Computed values

We ran r²SCAN on Li2Pt3S4 (space group Immm) and found that its atomic volume is 17.1 Å³/atom.
When NaFeP (space group P4/nmm) is calculated with r²SCAN, the density ρ is 3.56 g/cm^3, the energy above the convex hull of competing phases is -70 meV atom⁻¹ and the atomisation energy per atom is 3.53 eV/atom.
When BaK2S4Sn (space group I-42m) is calculated with r²SCAN+rVV10, the density ρ is 3.08 g/cm^3 and the atomisation energy per atom is 3.85 eV/atom. Experimentally, BaK2S4Sn (trigonal) has a density of 3.295 g/cm³ (153 K, calculated from the unit cell, X-ray).
When TcGaSi (space group P4/nmm) is calculated with r²SCAN, the bulk modulus is 202 GPa.